[r2SCAN on r2SCAN+rVV10 geometries] (110) surface of molybdenum with a 2×1 superstructure of oxygen in threefold hollows at half-monolayer coverage, surface Mo atom (bonded to O and 10 Mo, and to 2 O of the adsorbate; 1.1 Å below the adsorbate-free surface's top heavy atom) beside reacted acetylacetone (enol) (split into C5H7O2 (on Mo) and H (on Mo)), 0.89 nm⁻² coverage (remark: other products may be lower): Bader charge on Mo in the ground state = 0.74 e, final-state Bader charge of Mo, including the core-hole charge = 0.28 e